Relaxed structures from a DFT study of Ga on Si's site at the perfect screw dislocation in SiC (F-43m)

They can include metastable forms and reference structures, such as a clean host or a free molecule. Learned potentials proposed many of the starting structures, and made any amorphous part.

The defect in the dipole's cell (C288GaSi287, charge +1), relaxed in r2SCAN:
576
Lattice="16.3671 -15.1168 1.5399 15.8743 15.1168 -1.5401 0 0 12.3218" pbc="T T T"
Si 23.153 7.871 -0.75
C 10.64 7.188 -0.562
C 21.36 7.276 -0.594
Si 10.642 5.304 -0.514
Si 12.422 7.83 -0.46
Si 19.55 10.425 -0.462
C 14.235 4.707 -0.382
C 19.581 4.763 -0.445
Si 16.01 5.357 -0.379
C 15.999 7.244 -0.411
Si 17.778 7.891 -0.442
C 12.418 9.715 -0.43
C 17.769 9.779 -0.399
Si 14.193 10.365 -0.363
Si 14.262 2.821 -0.274
C 14.174 12.25 -0.252
Si 15.937 12.91 -0.222
C 10.922 -0.392 0.048
Si 31.343 0.307 0.018
C 15.881 14.795 -0.027
Si 4.422 0.368 0.068
C 19.69 -2.84 0.29
Si 10.875 -2.282 0.296
C 4.373 2.249 0.299
Si 27.69 2.784 0.323
C 25.91 2.122 0.41
C 9.126 -2.99 0.523
Ga 21.552 -2.157 0.46
Si 6.146 2.867 0.506
Si 9.093 -4.818 0.601
C 6.142 4.754 0.587
C 23.401 -5.345 0.677
Si 24.065 5.348 0.691
C 24.065 7.234 0.737
C 7.283 -5.362 0.84
Si 7.936 5.336 0.821
C 7.942 7.226 0.779
Si 25.186 -4.741 0.919
C 22.261 4.787 0.916
Si 9.736 7.827 0.935
C 25.172 -2.819 0.991
Si 22.263 2.926 0.99
Si 20.463 7.906 0.985
C 20.459 9.798 1.033
Si 5.421 -2.137 1.143
C 8.27 -0.462 1.121
C 9.804 2.144 1.076
C 11.551 4.683 1.069
Si 13.33 5.326 1.134
Si 18.684 5.383 1.107
C 13.321 7.213 1.097
C 18.679 7.27 1.081
Si 15.099 7.86 1.131
Si 11.517 10.344 1.096
C 3.649 -2.799 1.2
Si 26.959 -2.247 1.217
C 20.494 2.26 1.205
Si 11.574 2.794 1.179
C 16.909 4.736 1.169
C 15.089 9.746 1.169
Si 16.864 10.397 1.168
C 15.164 2.193 1.303
Si 16.93 2.848 1.276
C 16.837 12.283 1.283
Si 20.489 0.354 1.437
C 26.854 -0.372 1.456
C 18.754 -0.296 1.523
Si 1.752 0.339 1.549
Si 9.946 0.265 1.463
Si 15.224 0.306 1.508
Si 28.657 0.282 1.545
C 13.472 -0.351 1.556
C 5.317 -0.256 1.576
C 15.411 -12.923 1.748
Si 13.516 -2.237 1.748
Si 17.176 -12.267 1.772
C 17.069 -2.835 1.771
Si 18.836 -2.187 1.778
C 28.603 2.163 1.809
Si 3.474 2.874 1.842
C 17.154 -10.38 1.88
Si 13.574 -9.794 1.916
Si 18.929 -9.736 1.944
Si 15.342 -7.26 1.921
C 15.331 -5.372 1.885
Si 17.105 -4.725 1.884
C 11.753 -2.888 1.852
C 11.793 -10.44 1.98
C 13.564 -7.906 1.956
C 18.924 -7.848 1.97
C 20.708 -5.318 2.019
Si 11.762 -4.773 1.959
Si 8.179 -2.25 2.01
Si 9.984 -7.285 2.121
Si 20.705 -7.208 2.069
C 9.984 -5.406 2.121
Si 6.997 0.444 2.106
C 7.052 2.308 2.099
Si 24.982 2.804 2.093
Si 22.51 -4.714 2.183
C 22.586 -2.852 2.153
C 24.98 4.695 2.159
Si 23.156 7.879 2.331
Si 6.376 -4.696 2.443
C 8.857 4.695 2.433
C 26.105 -5.41 2.475
C 6.384 -2.793 2.538
Si 23.126 0.436 2.473
C 23.177 2.303 2.487
Si 8.858 2.803 2.497
Si 21.364 5.394 2.498
C 10.636 7.204 2.52
C 21.362 7.277 2.491
Si 24.325 -2.263 2.61
C 19.583 4.761 2.637
Si 10.643 5.314 2.566
Si 12.419 7.836 2.62
Si 17.777 7.888 2.639
Si 19.548 10.419 2.619
C 27.877 -2.888 2.74
Si 19.595 2.874 2.748
C 14.23 4.702 2.698
Si 16.007 5.353 2.701
C 15.998 7.24 2.669
C 12.411 9.723 2.65
C 17.768 9.775 2.681
Si 14.188 10.369 2.718
Si 2.728 -2.176 2.806
Si 29.641 -2.235 2.844
C 12.48 2.16 2.781
C 17.832 2.224 2.835
Si 14.254 2.814 2.808
C 14.165 12.256 2.829
Si 15.931 12.912 2.86
C 21.446 -0.267 3.002
C 29.595 -0.35 3.034
Si 12.532 0.278 3.045
Si 17.874 0.334 3.036
C 10.73 -0.375 3.133
C 2.63 -0.293 3.057
C 16.127 -0.322 3.074
Si 26.072 0.267 3.13
Si 31.347 0.308 3.08
Si 4.364 0.359 3.141
C 15.868 14.798 3.057
C 18.076 -12.892 3.291
Si 14.502 -12.3 3.322
C 14.415 -2.866 3.305
Si 16.175 -2.209 3.275
C 14.477 -10.412 3.433
Si 16.254 -9.762 3.429
Si 14.436 -4.752 3.417
C 19.778 -2.802 3.383
Si 10.832 -2.252 3.377
C 4.371 2.25 3.381
Si 27.698 2.797 3.413
C 19.827 -10.359 3.491
C 16.244 -7.874 3.462
Si 12.668 -7.285 3.514
Si 18.023 -7.228 3.493
C 12.664 -5.4 3.485
C 18.016 -5.338 3.45
Si 19.797 -4.695 3.514
Si 21.556 -2.147 3.464
C 24.399 -0.466 3.47
C 25.927 2.145 3.515
Si 10.894 -9.807 3.567
Si 21.605 -9.729 3.632
C 10.889 -7.925 3.616
C 21.607 -7.848 3.643
C 9.044 -2.819 3.599
Si 6.134 2.922 3.597
Si 9.064 -4.743 3.679
C 6.137 4.782 3.675
Si 23.401 -7.26 3.813
C 23.414 -5.387 3.773
Si 24.059 5.34 3.77
C 24.062 7.229 3.814
C 7.278 -5.345 3.921
Si 7.94 5.339 3.906
C 7.945 7.223 3.867
Si 25.219 -4.826 4.002
C 22.265 4.754 4.002
Si 9.737 7.824 4.036
C 25.266 -2.997 4.085
Si 22.271 2.867 4.078
C 11.545 4.673 4.15
Si 20.459 7.905 4.065
C 20.452 9.79 4.115
Si 5.422 -2.159 4.221
C 9.784 2.116 4.179
C 16.908 4.734 4.249
Si 13.327 5.321 4.214
Si 18.682 5.381 4.188
C 13.319 7.21 4.175
C 18.676 7.267 4.161
Si 15.098 7.859 4.21
C 15.089 9.747 4.247
Si 11.518 10.338 4.191
Si 16.865 10.398 4.247
C 3.648 -2.81 4.279
Si 27.006 -2.281 4.303
C 20.497 2.246 4.285
Si 11.564 2.779 4.267
C 15.164 2.192 4.38
Si 16.929 2.847 4.356
C 16.839 12.286 4.361
C 27.047 -0.392 4.544
Si 20.547 0.365 4.512
C 13.47 -0.354 4.604
C 5.258 -0.291 4.633
C 18.784 -0.288 4.602
Si 1.75 0.339 4.64
Si 15.22 0.305 4.571
Si 28.741 0.28 4.629
Si 6.977 0.417 4.624
Si 9.899 0.24 4.721
C 15.411 -12.923 4.825
C 17.088 -2.831 4.848
Si 13.511 -2.24 4.817
Si 17.176 -12.268 4.851
C 11.748 -2.894 4.91
Si 18.856 -2.172 4.862
C 28.622 2.163 4.889
Si 3.473 2.875 4.925
C 17.154 -10.381 4.96
Si 13.578 -9.789 4.999
Si 18.929 -9.737 5.023
C 13.568 -7.902 5.039
Si 15.346 -7.256 5.003
C 15.337 -5.368 4.967
Si 11.76 -4.778 5.027
Si 17.112 -4.72 4.966
C 11.799 -10.432 5.065
C 18.923 -7.85 5.05
Si 20.705 -7.217 5.147
C 20.701 -5.329 5.098
C 22.496 -2.829 5.132
C 24.388 -0.472 5.147
Si 9.982 -7.289 5.183
C 9.98 -5.409 5.171
Si 22.49 -4.717 5.232
C 7.042 2.24 5.158
Si 24.962 2.8 5.175
C 24.97 4.694 5.241
Si 8.172 -2.301 5.266
Si 23.152 7.87 5.411
Si 6.366 -4.71 5.531
Si 24.302 -2.302 5.495
C 8.849 4.687 5.514
C 26.106 -5.415 5.591
C 6.365 -2.821 5.641
C 8.262 -0.471 5.607
C 23.165 2.242 5.591
Si 8.837 2.793 5.577
Si 10.642 5.302 5.649
Si 21.36 5.395 5.568
C 10.641 7.186 5.601
C 21.359 7.275 5.567
C 19.581 4.758 5.716
C 15.999 7.243 5.75
Si 12.422 7.828 5.703
Si 17.778 7.891 5.719
C 12.419 9.713 5.732
Si 19.55 10.425 5.699
C 27.877 -2.896 5.848
Si 19.596 2.874 5.82
C 14.235 4.707 5.778
Si 16.009 5.356 5.782
C 17.769 9.779 5.761
Si 14.193 10.365 5.8
Si 2.733 -2.17 5.885
Si 29.639 -2.238 5.938
C 12.498 2.163 5.862
C 17.829 2.224 5.914
Si 14.262 2.82 5.887
C 14.174 12.25 5.91
Si 15.937 12.91 5.94
Si 26.025 0.243 6.032
C 29.595 -0.353 6.147
C 2.66 -0.286 6.141
C 21.382 -0.291 6.111
Si 12.615 0.278 6.123
Si 17.871 0.337 6.106
Si 23.102 0.42 6.123
C 15.881 14.796 6.134
C 10.921 -0.392 6.209
C 16.114 -0.32 6.15
Si 31.344 0.307 6.179
Si 4.422 0.368 6.229
C 18.074 -12.891 6.372
Si 14.51 -12.295 6.403
C 14.41 -2.86 6.382
Si 16.176 -2.207 6.351
C 14.482 -10.409 6.513
Si 16.256 -9.761 6.509
C 16.246 -7.874 6.543
C 18.016 -5.34 6.532
Si 14.433 -4.749 6.496
C 19.773 -2.809 6.47
Si 10.873 -2.282 6.458
Si 21.543 -2.153 6.536
C 4.373 2.249 6.46
Si 27.688 2.782 6.484
C 19.827 -10.356 6.573
Si 10.887 -9.804 6.648
Si 12.665 -7.281 6.594
Si 18.024 -7.228 6.573
C 12.657 -5.393 6.565
Si 19.795 -4.697 6.594
C 25.907 2.118 6.573
Si 21.605 -9.721 6.723
C 10.88 -7.912 6.696
C 21.608 -7.838 6.727
C 9.125 -2.99 6.684
Si 6.146 2.867 6.667
C 6.142 4.755 6.748
C 23.404 -5.348 6.84
Si 9.093 -4.819 6.762
Si 23.401 -7.242 6.889
Si 24.063 5.348 6.852
C 7.942 7.227 6.94
C 24.064 7.234 6.898
C 7.282 -5.362 7.001
Si 7.936 5.335 6.984
Si 25.188 -4.744 7.081
Si 22.259 2.926 7.15
C 22.26 4.786 7.076
Si 9.736 7.825 7.098
Si 20.463 7.907 7.144
C 25.17 -2.823 7.158
C 9.804 2.143 7.238
C 11.552 4.682 7.231
C 18.678 7.271 7.241
C 20.459 9.798 7.193
Si 5.421 -2.137 7.303
C 8.269 -0.462 7.282
Si 11.575 2.793 7.341
C 16.909 4.736 7.329
Si 13.331 5.325 7.295
Si 18.684 5.385 7.265
C 13.322 7.212 7.259
Si 15.1 7.859 7.292
C 15.089 9.746 7.33
Si 11.519 10.343 7.26
Si 16.865 10.397 7.329
C 3.649 -2.799 7.361
Si 26.959 -2.25 7.379
C 20.493 2.253 7.364
Si 16.93 2.849 7.437
C 16.837 12.283 7.444
C 15.164 2.193 7.463
C 26.856 -0.374 7.618
Si 9.946 0.264 7.624
Si 20.486 0.364 7.603
C 13.472 -0.351 7.715
C 5.317 -0.256 7.737
C 18.752 -0.292 7.688
Si 1.753 0.34 7.71
Si 15.223 0.307 7.668
Si 28.658 0.281 7.705
C 15.411 -12.922 7.909
Si 17.176 -12.266 7.933
C 17.084 -2.833 7.927
Si 13.515 -2.237 7.908
Si 18.85 -2.174 7.945
C 17.154 -10.379 8.041
C 15.335 -5.37 8.045
Si 17.11 -4.72 8.045
C 11.752 -2.888 8.012
C 28.603 2.162 7.969
Si 3.474 2.875 8.003
C 11.793 -10.441 8.141
Si 13.575 -9.794 8.077
Si 18.929 -9.734 8.104
C 13.566 -7.905 8.117
C 18.925 -7.845 8.131
Si 15.345 -7.258 8.082
Si 11.762 -4.773 8.119
Si 20.707 -7.208 8.23
C 20.707 -5.316 8.181
C 22.511 -2.786 8.206
Si 8.179 -2.25 8.171
Si 9.984 -7.286 8.281
C 9.984 -5.407 8.282
Si 22.496 -4.691 8.316
Si 6.997 0.444 8.267
C 7.053 2.309 8.261
Si 24.984 2.807 8.253
C 24.981 4.697 8.32
Si 23.156 7.881 8.491
C 26.105 -5.41 8.636
Si 6.376 -4.696 8.603
Si 23.121 0.45 8.643
C 23.176 2.313 8.647
C 8.858 4.696 8.595
C 6.384 -2.793 8.699
Si 24.304 -2.244 8.745
Si 8.858 2.802 8.659
Si 10.644 5.313 8.728
Si 21.363 5.397 8.657
C 10.636 7.204 8.681
C 21.362 7.279 8.651
C 19.581 4.767 8.795
C 15.999 7.24 8.83
Si 12.421 7.835 8.782
Si 17.777 7.889 8.799
C 12.412 9.722 8.812
C 17.768 9.775 8.842
Si 19.548 10.419 8.779
C 27.876 -2.89 8.901
C 12.481 2.159 8.942
Si 19.594 2.886 8.899
C 14.231 4.702 8.859
Si 16.008 5.353 8.862
Si 14.189 10.368 8.879
Si 2.728 -2.176 8.967
Si 29.643 -2.234 9.007
C 17.83 2.227 8.995
Si 14.255 2.814 8.969
C 14.165 12.256 8.991
Si 15.931 12.912 9.022
C 29.595 -0.35 9.195
C 2.63 -0.293 9.218
C 16.124 -0.321 9.234
C 21.441 -0.249 9.165
Si 12.532 0.278 9.206
Si 17.87 0.339 9.197
Si 31.348 0.308 9.241
C 15.867 14.797 9.218
C 10.73 -0.375 9.294
Si 26.073 0.27 9.287
Si 4.364 0.359 9.302
Si 16.176 -2.208 9.431
C 18.076 -12.891 9.451
Si 14.503 -12.3 9.482
C 14.415 -2.865 9.461
C 19.776 -2.796 9.549
Si 10.832 -2.253 9.537
C 4.371 2.251 9.541
C 14.478 -10.412 9.593
Si 16.254 -9.762 9.589
C 16.245 -7.873 9.623
C 12.664 -5.4 9.644
C 18.016 -5.337 9.612
Si 14.436 -4.751 9.576
Si 21.547 -2.126 9.621
C 24.396 -0.458 9.625
Si 27.699 2.798 9.573
C 19.827 -10.358 9.652
Si 10.894 -9.806 9.728
Si 12.669 -7.285 9.674
Si 18.023 -7.226 9.654
Si 19.796 -4.688 9.677
C 25.929 2.148 9.674
Si 21.605 -9.729 9.794
C 10.889 -7.924 9.776
C 21.605 -7.845 9.804
Si 9.064 -4.743 9.839
C 9.044 -2.819 9.76
Si 6.135 2.922 9.758
C 6.137 4.784 9.835
C 23.407 -5.365 9.913
Si 24.061 5.344 9.93
Si 23.395 -7.254 9.969
C 7.943 7.231 10.023
C 24.063 7.233 9.974
C 7.278 -5.344 10.082
Si 7.939 5.343 10.065
Si 25.216 -4.817 10.161
C 25.257 -2.987 10.223
Si 22.272 2.876 10.24
C 22.265 4.762 10.162
Si 9.736 7.828 10.195
Si 20.459 7.906 10.226
C 9.785 2.116 10.339
C 11.546 4.673 10.31
Si 18.682 5.384 10.346
C 13.32 7.21 10.336
C 18.677 7.269 10.323
C 20.452 9.791 10.276
C 3.649 -2.81 10.44
Si 5.422 -2.159 10.382
C 20.492 2.269 10.434
Si 11.565 2.779 10.428
C 16.908 4.736 10.41
Si 13.328 5.321 10.375
Si 15.1 7.859 10.371
C 15.09 9.747 10.408
Si 11.517 10.34 10.35
Si 16.866 10.398 10.408
Si 27.007 -2.273 10.461
C 15.164 2.193 10.541
Si 16.929 2.85 10.515
C 16.84 12.286 10.522
C 27.046 -0.389 10.703
Si 15.219 0.305 10.73
Si 20.534 0.392 10.671
C 13.47 -0.354 10.764
C 5.258 -0.291 10.794
C 18.777 -0.286 10.76
Si 1.75 0.339 10.801
Si 28.742 0.282 10.79
Si 6.978 0.417 10.785
Si 9.899 0.24 10.882
C 15.411 -12.923 10.986
Si 17.176 -12.268 11.011
C 17.073 -2.83 11.001
Si 13.511 -2.24 10.976
Si 18.843 -2.176 11.031
C 28.622 2.164 11.049
C 17.154 -10.382 11.121
C 15.334 -5.37 11.127
Si 17.108 -4.719 11.127
C 11.748 -2.894 11.069
Si 3.473 2.874 11.087
C 11.799 -10.431 11.226
Si 13.578 -9.789 11.16
Si 18.928 -9.737 11.184
C 13.567 -7.902 11.199
C 18.922 -7.85 11.211
Si 15.344 -7.257 11.164
Si 11.76 -4.778 11.187
C 22.543 -2.83 11.182
Si 9.983 -7.287 11.344
Si 20.702 -7.216 11.311
C 9.981 -5.407 11.331
C 20.697 -5.326 11.259
C 24.388 -0.461 11.296
C 7.042 2.24 11.318
Si 24.968 2.81 11.335
Si 22.48 -4.703 11.395
Si 8.173 -2.301 11.427
C 24.975 4.701 11.401
C 26.103 -5.409 11.747
Si 6.366 -4.709 11.692
Si 24.298 -2.286 11.652
C 23.179 2.262 11.746
Si 8.838 2.795 11.737
C 8.849 4.688 11.673
Si 21.361 5.397 11.73
C 6.366 -2.821 11.802
C 8.262 -0.471 11.768
C 27.874 -2.894 12.005
Si 2.733 -2.171 12.046
C 12.499 2.163 12.023
Si 19.593 2.877 11.981
Si 29.639 -2.237 12.099
C 17.828 2.225 12.075
C 21.382 -0.185 12.23
Si 26.026 0.251 12.192
C 29.593 -0.353 12.308
C 2.66 -0.286 12.302
C 16.112 -0.32 12.312
Si 12.616 0.278 12.284
Si 17.869 0.337 12.264
Si 23.103 0.44 12.275
C 18.074 -12.891 12.533
C 14.406 -2.861 12.543
Si 16.171 -2.207 12.509
Si 14.51 -12.296 12.564
C 14.481 -10.411 12.674
C 19.827 -10.356 12.734
Si 16.254 -9.764 12.67
C 16.242 -7.879 12.704
Si 18.017 -7.235 12.735
C 12.656 -5.393 12.726
C 18.005 -5.355 12.692
Si 14.431 -4.749 12.657
Si 10.89 -9.8 12.808
Si 12.665 -7.28 12.755
Si 19.776 -4.697 12.758
Si 21.605 -9.721 12.884
C 10.881 -7.91 12.857
C 21.607 -7.837 12.888
Si 23.4 -7.24 13.049
